Crystal  Space group  Functional  Magnetic moment [μB per atom]
Hg2CdTe3  Cc  r2SCAN+rVV10  0.00